Simulation summary

Q: What does PBEsol give for a neutral Ba vacancy (V(Ba)) in barium titanate (space group Pmm2) (30-atom simulation cell, +1.5% equibiaxial strain parallel to (100)) (remark: doubtful: the moment doesn't fit the electron count, so bands are partly filled on this k-mesh)?
A: The net spin magnetization integrated over the cell is 0.709 μ_B and the maximum local spin moment is 0.060 μ_B.